First-principles data

B4 zinc(II) oxide, neutral oxygen vacancy, 36-atom simulation cell, Zn-rich chemical potentials by AM05 (remark: doubtful: it includes the strain energy of another functional's geometry) -> E_form 1.45 eV
beta-germanium(IV) nitride, neutral nitrogen vacancy (site 2 of 2), 28-atom simulation cell, Ge-rich chemical potentials by PBE (remark: doubtful: it includes the strain energy of another functional's geometry) -> E_form 2.36 eV
AlB2As2P (P3m1, trigonal), neutral boron antisite on the phosphorus site (site 1 of 2), relative to the pure elements, supercell of 48 atoms by PBE (remark: doubtful: it includes the strain energy of another functional's geometry) -> E_form 2.01 eV
B3 aluminium phosphide, neutral lithium interstitial, 32-atom simulation cell, P-rich chemical potentials by LAK -> E_form 1.03 eV
LiRh2Si2 (P4/mbm, tetragonal), neutral lithium antisite on the silicon site, relative to the pure elements, supercell of 30 atoms by r2SCAN -> E_form -0.17 eV
Mo2S3Se (Pmm2, orthorhombic), neutral sulfur vacancy (site 2 of 3), relative to the pure elements, supercell of 24 atoms by MACE-MPA-0+D3(BJ) (machine-learned potential) -> E_form 3.01 eV
β-carborundum, neutral carbon vacancy, 54-atom simulation cell, Si-rich chemical potentials by SevenNet-l3i5 (machine-learned potential) -> E_form 2.07 eV
Hf3S4Se2 (P-3m1), neutral Se-on-S antisite (site 1 of 2), 36-atom cell, from the pure elements by PBE+D3(BJ) -> E_form 0.55 eV
NbW3S2Se6 (P1, triclinic), neutral tungsten vacancy (site 1 of 3), relative to the pure elements, supercell of 24 atoms by PBE+D3(BJ) -> E_form 4.83 eV
TiWSi4 (F222, orthorhombic), neutral tungsten vacancy, relative to the pure elements, supercell of 36 atoms by PBE -> E_form 2.51 eV
Ga2AlAs3 (Imm2, orthorhombic), neutral gallium vacancy, relative to the pure elements, supercell of 30 atoms by PBEsol -> E_form 3.52 eV
Ta6C2N (P312, trigonal), neutral carbon vacancy (site 2 of 2), relative to the pure elements, supercell of 27 atoms by PBE (remark: doubtful: it includes the strain energy of another functional's geometry) -> E_form 2.37 eV
YTi2Ga4 (I4/mmm, tetragonal), neutral titanium antisite on the gallium site, relative to the pure elements, supercell of 28 atoms by r²SCAN+rVV10 (remark: doubtful: it includes the strain energy of another functional's geometry) -> E_form 1.31 eV
lead(II) selenide (I4/mmm, tetragonal), neutral lithium interstitial, (001) biaxial strain ε = +1%, 32-atom cell, Se-rich limit by PBEsol -> E_form -0.68 eV
Ta2Nb3N5 (P-6m2), neutral Ta vacancy, 40-atom cell, from the pure elements by PBE (remark: doubtful: it includes the strain energy of another functional's geometry) -> E_form 3.29 eV
HgP4 (P2_1/c, monoclinic), neutral mercury vacancy, 40-atom simulation cell, P-rich chemical potentials by LDA (remark: doubtful: it includes the strain energy of another functional's geometry) -> E_form 1.89 eV